Calculated properties

With SCAN0, we obtain for In2GaAlAs4 in P-4m2 (on the lattice of In2GaAlSb4) (remark: doubtful: the run may have ended in a false, metastable or unconverged electronic or spin state) a computed smallest direct gap of 0.650 eV.
With DFT-r2SCAN, we obtain for orthorhombic InGa2Sb3 in Cmc21 a volume of 30.8 Å³/atom.
With HSE12s, we obtain for KGaC2O6 in R-3 (on the lattice of KAlC2O6) a computed smallest direct gap of 7.281 eV.
Calculations on monoclinic ordered Zr0.5Hf0.5SeTe in P2/m with HSE06+D3(BJ) yield a bulk modulus of 38 GPa.
Calculations on SrGe2Cl6 in C2/m with rVV10 yield a formation energy of -1.56 eV/atom.
With DFT-PBEsol, we obtain for RbLi2InBrCl5 in P1 a shear modulus (Hill average) of 7.31 GPa, a Young's modulus (Hill average) of 18.95 GPa, a highest zone-centre vibration of the computed cell of 314.4 cm⁻¹, an energy of mixing from RbLi2InCl6 and RbLi2InBr6 in the R-3 structure of 0.501 meV/atom, a Poisson's ratio (Hill average) of 0.296 and a longitudinal speed of sound in a polycrystal of 3.001 km/s.
Calculations on orthorhombic ordered Hg0.75Zn0.25Se0.5Te0.5 in Amm2 with DFT-HSE06 yield a computed band gap of 0.20 eV.
Calculations on HfTeH2 in R-3m with PET-OMAD-S+D3(BJ) (machine-learned potential) yield a bulk modulus of 50 GPa.